Computed values

Calculations on TiVO4 (I41md) with r2SCAN+U yield a calculated lowest direct bandgap of 0.76 eV. With HSE06 with spin–orbit coupling, we obtain for electrons in Ba3MgTa2O9 (P-3m1) a S (900 K, doping 1e+18 cm⁻³) of -698 μV K⁻¹, a S (900 K, doping 1e+19 cm⁻³) of -500 μV K⁻¹, a S (900 K, doping 1e+20 cm⁻³) of -312 μV K⁻¹ and a S (900 K, doping 1e+21 cm⁻³) of -156 μV K⁻¹. Calculations on Ca2MgPt2 (Immm) with DFT (r2SCAN) yield a Drude plasma energy of 5.0 eV, a square root of the mean-square Fermi velocity of 0.71 ×10⁶ m/s, a total density of states at E_F (spin up + spin down) of 0.42 per eV per atom, an electron–phonon coupling constant λ of 0.22, a transport e-ph coupling strength (λ_tr) of 0.21 and a phonon energy at which the cumulative transport electron-phonon coupling reaches half its total of 12 meV. Calculations on n-type carriers in Sr4Ta2O9 (P63/m, No. 176) with r2SCAN with spin–orbit coupling yield a S (900 K, doping 1e+18 cm⁻³) of -696 μV K⁻¹, a S (900 K, doping 1e+19 cm⁻³) of -498 μV K⁻¹, a S (900 K, doping 1e+20 cm⁻³) of -303 μV K⁻¹ and a S (900 K, doping 1e+21 cm⁻³) of -126 μV K⁻¹. With r2SCAN+rVV10, we obtain for Ca4Se3S (P4/mmm) (at 300 K) a 50% thermal conductivity accumulation frequency at 100 nm grain size of 99 1/cm and a 90% thermal conductivity accumulation frequency at 100 nm grain size of 156 1/cm. With DFT (r2SCAN), we obtain for GaO (gallium(II) oxide) (P41212, No. 92) a per-axis rms displacement of Ga atoms from equilibrium at 0 K of 0.039 Å and a per-axis rms displacement of O atoms from equilibrium at 0 K of 0.060 Å. Calculations on Zn2Sn2AsP3 (C2, No. 5) with HSE06 with spin–orbit coupling yield an undoped electrical conductivity over relaxation time along the best-conducting direction at 900 K of 0.0010 ×10¹⁸ per Ω m s, a σ/τ (no doping, second principal direction, T = 900 K) of 0.00093 ×10¹⁸ per Ω m s and an undoped σ/τ along the least conducting axis at 900 K of 0.00082 ×10¹⁸ per Ω m s. Calculations on n-type carriers in red lead (Pb3O4) with HSE06 with spin–orbit coupling yield a S (900 K, doping 1e+18 cm⁻³) of -512 μV K⁻¹, a S (900 K, doping 1e+19 cm⁻³) of -317 μV K⁻¹ and a S (900 K, doping 1e+20 cm⁻³) of -141 μV K⁻¹.